When Cd2GeSiAs4 (space group #82) is calculated with r²SCAN+rVV10, the E_f is -0.16 eV/atom. We ran r²SCAN on Ba3Pd2 (space group #194) and found that its mass density is 5.77 g/cm³, its decomposition energy (negative if stable) is 26 meV per atom, its atomization energy per atom is 3.34 eV/atom and its density of states at the Fermi energy is 0.35 per eV per atom. When YMnO3 (space group P63cm) is calculated with r²SCAN+U, the mass density is 5.12 g/cm³ and the decomposition energy (negative if stable) is -30 meV per atom. Experimentally, it has a density of 5.14 g/cm³ (hexagonal, single crystal). We ran r²SCAN+rVV10 on Rh4SnBi4Sb3 (space group #1) and found that its magnetic moment is 0.00 Bohr magnetons per atom. When NaSr3SbO6 (space group #167) (ion: Na, by: vacancy, directions: 1) is calculated with a learned potential (on structures that it relaxed and DFT didn't), the MLIP migration energy for vacancy-mediated Na diffusion along the most favorable pathway is 4.31 eV. We ran r²SCAN+rVV10 on weberite-type Gd3NbO7 (space group #63) and found that its E_f is -3.62 eV/atom. We ran r²SCAN+U on V2O3 (space group #15) (remark: the magnetic order is undecided) and found that its magnetic moment is 0.00 Bohr magnetons per atom. We ran r²SCAN+rVV10 on BaPbS2 (space group #166) and found that its volume is 29.4 Å3/atom.